{"formula": "trimethylsilylated α-cristobalite SiO2(101) (2.4 OSiMe3/nm², 2.4 OH/nm²)", "case": "C atom (in a molecule with no bond to the surface; bonded to N and 2 C; C-N 1.35 Å, C-C 1.40 to 1.41 Å) of intact adsorbed benzotriazole, surface coverage 0.61 nm⁻²", "xc": "r2SCAN ΔSCF on r2SCAN+rVV10 geometries", "remark": "its lab check passed, but had no case like this; one of several forms of this termination", "C 1s core ionization energy (relative to the vacuum level of the surface with no adsorbate, calibrated using one experimental peak) [eV]": 290.99}